Simulation summary

| Compound | Symmetry | Case | Functional | κ_lat [W/(m K)] | κL (isotopically pure) [W/(m K)] | Lattice contribution to the thermal conductivity with 100 nm grains [W/(m K)] | Thermal diffusivity due to phonons [mm²/s] | Isochoric heat capacity per unit volume [MJ/(m³ K)] | Heat-capacity-weighted relative anharmonic linewidth (% of phonon frequency) |
|---|---|---|---|---|---|---|---|---|---|
| MoO3 | P63 | at 600 K | r²SCAN | 3.9 | 3.9 | 3.1 | 1.3 | 3.06 | 4.0 |
| ordered Mg0.5Zn0.5S | Pna21 | at a temperature of 600 K | r²SCAN | 5.8 | 5.8 | 3.3 | 3.0 | 1.90 | 2.6 |